| formula | space group | case | method | remark | result |
|---|---|---|---|---|---|
| Pd | Fm-3m, cubic | in tension along [111], other stresses relaxed | DFT (r2SCAN) | a lower, probably false magnetic state was set aside | elastic modulus E in the small-strain limit 162 GPa |
| gas-phase conversion of Ta(CH3O)3F2 to Ta(CH3O)4F via protonolysis by CH3OH with release of HF | - | - | ωB97X-D3(BJ) | - | entropy change of the reaction at 298 K and 1 bar -24.6 J/(mol K); zero-point energy correction to the reaction enthalpy -6.1 kJ mol⁻¹ |
| NH3* dissociation to NH2* + H* on CH2CHCHCH2/Mo(110) with 1.8 CH2CHCHCH2 species/nm² | - | 1.12 nm² cell | harmonic transition-state theory on optB88-vdW//rev-vdW-DF2 | the same calculation in rev-vdW-DF2 missed its lab check on clean surfaces' barriers; the layer has a lower arrangement that the search missed | 200 °C forward rate constant, log10(k/s⁻¹) 6.0; 300 °C forward rate constant, log10(k/s⁻¹) 7.1; 400 °C forward rate constant, log10(k/s⁻¹) 7.9; log10 of the backward rate constant in site⁻¹ s⁻¹ at 300 °C and unit coverages -2.6 |
| reaction PtF6* + Al* → PtF5* + AlF* on the Pt(111) surface | - | - | r2SCAN+rVV10//rev-vdW-DF2 | the same calculation in rev-vdW-DF2 missed its lab check; a lower minimum lies just before the saddle; no saddle was found on the path; the top lies below the separated reactants or products | forward barrier on the proposed reaction coordinate, measured from the reactants adsorbed apart from each other -0.25 eV |